first intermediate in the aqueous oxidation of the In-Sb bond of InCl2(H2O)-SbH2 (a cluster model of InSb) by H2O2, 3 further explicit waters, etchant at 1 mol/L, multistep oxidation; at this point: with the bond whole and no new group other than water on the metal after the oxidant has split | B3LYP-D4/C-PCM | interatomic distance r(In-Sb) for the bond to the departing group: 2.804 Å
the intermediate in the aqueous cleavage of the In-Sb bond of InCl2(H2O)-SbH2 (a cluster model of InSb) by OH⁻, 3 further explicit waters, etchant at 1 mol/L, hydrolysis; at this point: with the bond broken and no new group other than water on the metal | B3LYP-D4/C-PCM | interatomic distance r(In-Sb) for the bond to the departing group: 4.622 Å
first transition state in the aqueous oxidation of the In-Sb bond of InCl2(H2O)-SbH2 (a cluster model of InSb) by H2O2, 3 further explicit waters, etchant at 1 mol/L, multistep oxidation; at this point: Sb-O forms, O-O breaks and 3 H transfers | B3LYP-D4/C-PCM | interatomic distance r(In-Sb) for the bond to the departing group: 2.800 Å | imaginary frequency magnitude: 516 cm⁻¹
second transition state (TS2) on the pathway in which OH⁻ attacks InCl<sub>2</sub>(H<sub>2</sub>O)-SbH<sub>2</sub> (a cluster representing InSb) in water and breaks its In–Sb bond, 3 further explicit waters, etchant at 1 mol/L, hydrolysis; at this point: H transfer | B3LYP-D4/C-PCM | interatomic distance r(In-Sb) for the bond to the departing group: 4.512 Å | imaginary frequency magnitude: 1275 cm⁻¹
the first transition state in the aqueous cleavage of the In-Sb bond of InCl2(H2O)-SbH2 (a cluster model of InSb) by HCl, 3 further explicit waters, etchant at 1 mol/L, its parts already together, a path on which the metal first binds the new group; at this point: In-Cl forms | B3LYP-D4/C-PCM | interatomic distance r(In-Sb) for the bond to the departing group: 2.784 Å | imaginary frequency magnitude: 55 cm⁻¹ | length of the partially formed In-Cl bond: 3.085 Å | forming bond–leaving group bond angle: 85 degrees